Simulation summary

(112̄0)-oriented TiNbN₂ surface in P6̄m2, No. 187, 5.9 Å film | PBE | mean distance to the nearest neighbour: 2.051 Å | distance between the film's outermost nuclei: 4.251 Å | shortest distance between two atoms: 1.961 Å
(110)-oriented sodium lanthanum oxide surface in I4₁/amd, No. 141, 8.5 Å film | PBE | mean distance to the nearest neighbour: 2.298 Å | distance between the film's outermost nuclei: 6.579 Å | shortest distance between two atoms: 2.259 Å
YAuSn in P63mc, (10-10) surface, 4.1 Å film | PBE | mean distance to the nearest neighbour: 2.835 Å | distance between the film's outermost nuclei: 2.995 Å | shortest distance between two atoms: 2.740 Å
rock-salt YbS in Fm-3m, (001) surface, 8.5 Å film | r2SCAN (remark: doubtful) | mean distance to the nearest neighbour: 2.742 Å | shortest distance between two atoms: 2.703 Å
PdNiSi2 in Pmn21, (100) surface, 8.5 Å film | PBEsol | mean distance to the nearest neighbour: 2.293 Å | distance between the film's outermost nuclei: 6.701 Å | shortest distance between two atoms: 2.210 Å
(010)-oriented Bi₄PO₄Cl surface in C2/m, No. 12, 5.8 Å film | PBE | mean distance to the nearest neighbour: 2.316 Å | distance between the film's outermost nuclei: 4.093 Å | shortest distance between two atoms: 2.126 Å
(100)-oriented Na₃AsSe₄ surface in P4̄2₁c, No. 114, 18.6 Å film | PBE | mean distance to the nearest neighbour: 2.601 Å | distance between the film's outermost nuclei: 17.90 Å | shortest distance between two atoms: 2.335 Å
HfO2 in P42/nmc, (100) surface, 5.3 Å film | r2SCAN (remark: doubtful) | mean distance to the nearest neighbour: 2.059 Å
vanadium(IV) selenide in P3̄m1, No. 164, free-standing 2D crystal, 4 layers | PBE+D3(BJ) (remark: not the ground state) | mean distance to the nearest neighbour: 2.473 Å | height between the outermost atoms: 21.16 Å | mean spacing of the layers: 5.994 Å
(112̄0)-oriented MoRu surface in P6̄m2, No. 187, 6.8 Å film | PBEsol | mean distance to the nearest neighbour: 2.580 Å | distance between the film's outermost nuclei: 5.287 Å | shortest distance between two atoms: 2.551 Å
(112̄0)-oriented ordered Cs₀.₂₅K₀.₇₅Cl surface in R3̄m, No. 166, 6.9 Å film | PBE | mean distance to the nearest neighbour: 3.171 Å | distance between the film's outermost nuclei: 5.023 Å | shortest distance between two atoms: 3.097 Å
TaW, film with its surfaces parallel to the (010) planes, about 9 Å thick ({110} on the underlying cubic axes), with Al for the outermost Ta | PBE | mean distance to the nearest neighbour: 2.693 Å | height between the outermost atoms: 7.105 Å | distance from a replaced site to the nearest atom of the rest of the film: 2.807 Å
(100)-oriented ThCr2Si2-type BaNi₂As₂ surface, 8.2 Å film | PBEsol | mean distance to the nearest neighbour: 2.491 Å | distance between the film's outermost nuclei: 6.402 Å | shortest distance between two atoms: 2.259 Å
ZrPt3Se8, sheet | PBEsol | mean distance to the nearest neighbour: 2.522 Å | height between the outermost atoms: 2.968 Å | lattice constant a: 7.308 Å | mean distance from Pt to its 6 nearest neighbours: 2.512 Å | mean distance from Zr to its 6 nearest neighbours: 2.694 Å
(111)-oriented fluorite cadmium difluoride surface, 15.8 Å film | PBE | mean distance to the nearest neighbour: 2.374 Å | distance between the film's outermost nuclei: 14.26 Å | shortest distance between two atoms: 2.373 Å
(110)-oriented Pt2Mo-type MoNi₂ surface, 6.3 Å film | PBEsol | mean distance to the nearest neighbour: 2.504 Å | distance between the film's outermost nuclei: 4.117 Å | shortest distance between two atoms: 2.494 Å
ScAlN2 in Cm, (010) surface, 10.1 Å film | r2SCAN | mean distance to the nearest neighbour: 1.901 Å | distance between the film's outermost nuclei: 8.688 Å | shortest distance between two atoms: 1.802 Å
(010)-oriented TaWMoP₃ surface in Amm2, No. 38, 9.7 Å film | PBEsol | mean distance to the nearest neighbour: 2.436 Å | distance between the film's outermost nuclei: 8.601 Å | shortest distance between two atoms: 2.377 Å
(001)-oriented CoAl₆ surface in C2/m, No. 12, 19.0 Å film | PBE | mean distance to the nearest neighbour: 2.604 Å | distance between the film's outermost nuclei: 18.16 Å | shortest distance between two atoms: 2.507 Å
(112̄0)-oriented ordered Sc₀.₅Ga₀.₅N surface in P3m1, No. 156, 8.4 Å film | PBEsol | mean distance to the nearest neighbour: 1.943 Å | distance between the film's outermost nuclei: 6.922 Å | shortest distance between two atoms: 1.856 Å
chalcostibite CuSbS2 in Pnma, (100) surface, 9.0 Å film | r2SCAN | mean distance to the nearest neighbour: 2.338 Å | distance between the film's outermost nuclei: 7.867 Å | shortest distance between two atoms: 2.183 Å
(112̄0)-oriented Zr₂InC MAX phase surface, 6.7 Å film | PBEsol | mean distance to the nearest neighbour: 2.368 Å | distance between the film's outermost nuclei: 4.913 Å | shortest distance between two atoms: 2.138 Å
(112̄0)-oriented PbSnSe₂ surface in R3̄m, No. 166, 17.3 Å film | r2SCAN | mean distance to the nearest neighbour: 2.815 Å | distance between the film's outermost nuclei: 15.46 Å | shortest distance between two atoms: 2.761 Å
(111)-oriented Cu3Au-type ScIr₃ surface, 9.0 Å film | PBEsol | mean distance to the nearest neighbour: 2.710 Å | distance between the film's outermost nuclei: 6.873 Å | shortest distance between two atoms: 2.700 Å